Calculated properties

According to DFT-HSE06, Rb4TeSSe4 (Cm) (+2.4% biaxial strain in the (100) plane) has a calculated band gap of 1.76 eV.
According to HSE06+D3, CO2-III (Cmce, #64) (+2.4% uniaxial strain parallel to [100]) has a mean electron mass of 0.71 m_e.
According to HISS, hexagonal Fe1 Ir3 (P63/mmc, #194) (remark: not the ground state) has a net moment of 1.01 μB/atom.
At the DFT-PBEsol level, orthorhombic Cs2 Hf1 Na2 Se4 (C222, #21) shows a hole mass (harmonic mean over directions) of 1.281 m_e.